DFT results

## fluorinated wurtzite ZnO(10-10), with 11.9 F per nm², F atom (in FXe; bonded to Xe) of reacted XeF2 (split into FXe (on O) and F (on Zn)), coverage 0.75 per nm²
HSE06 ΔSCF on r²SCAN+rVV10 geometries results
remark: not checked against measurements; the surface is metastable, as it has a lower form; other products may be lower; less sure, as electrons probably drifted into a level that the hole pulls down
F 1s binding energy shift relative to F bonded to Xe in gas-phase XeF2: -1.10 eV

## C-for-Si substitution at the commensurate tetragonal MoSi2(110)/bcc Ta(110) interface, solute coverage 1 atom per 1.06 nm², 3:7 coincidence cell, 24.7° rotation, Ta strained 1.4% and -3.1%
DFT (r2SCAN) results
remark: this method missed its lab check; an idealized interface, with no sites tried inside the Ta; the conductor would break within itself first
ΔW_sep per solute atom (Rice-Wang), solute on the MoSi2 fracture surface, negative for embrittlement: 0.40 eV
change in work of separation per unit area, solute on the MoSi2 fracture surface: 0.06 J/m2

## interstitial O2 in amorphous In-Ga-O (In:Ga = 3:1), void-adjacent site, where it sits as a triplet O2 molecule at charge 0, O–In bonds of 2.36 and 2.50 Å
HISS results
remark: a learned potential made the glass; not checked against measurements, and a related check on crystals missed; one site in one model; includes a lasting rearrangement of the glass
(-/2-) CTL below the CBM: 0.59 eV

## lone Y ad-atom on Ta(110)
r²SCAN+rVV10 results
remark: this method missed its lab check on metal adatoms
E_ad, free-atom reference (negative for exothermic adsorption): -5.081 eV

## W (space group Im-3m, cubic), vacancy-mediated migration of Ca, on the W sublattice, in a pair with one W vacancy
DFT (r2SCAN) results
Bader charge on Ca in the most stable configuration: 1.12 e
Ca magnetic moment in the lowest-energy configuration: 0 Bohr magnetons
relaxation volume in the lowest-energy state: 0.8 Å^3
minimum Ca-W distance in the ground state: 2.76 angstrom

## amorphous In-Ga oxide (In:Ga = 1:5), Ga atom (bonded to 4 O; 3.91 Å from the defect) at interstitial H (charge -1; as a hydroxyl; nearest metals Ga at 2.4 Å, Ga at 2.5 Å, Ga at 2.5 Å, Ga at 2.7 Å and Ga at 2.8 Å)
LAK on r²SCAN geometries results
remark: such values missed their lab check; a learned potential made the glass; metals trap two of the electrons, and in HSE06 such forms are almost never as stable as charge +1
quadrupole interaction constant C_Q of the ⁷¹Ga nucleus: 27.1 MHz

## GaInO4Zn (space group P2/m, monoclinic), F interstitial next to Si at the Ga position, cation-ordered structure, total magnetic moment 1 μB for q = +1 and 0 μB for q = 0, metastable configuration at q = 0
DD-r²SCAN results
remark: the same atoms are lower as another defect; one vibration describes it poorly; the carrier changes its orbital on the way; from an extrapolated curve; such barriers missed their lab check, and real ones can be far lower
classical barrier for hole capture at charge state 0 (configuration-coordinate diagram): 0.00 eV

## wurtzite AlN (space group P63mc), Y on Al's site next to Y on Al's site, charge -1, spin 1/2, about Cs symmetry, nucleus: N with 4 Al at 1.87 to 1.94 Å, 3.64 Å from the atom with the most spin
DD-PBE0 on HSE06 geometries results
remark: the sign means little, as η is near 1
C_Q(¹⁴N): 0.16 MHz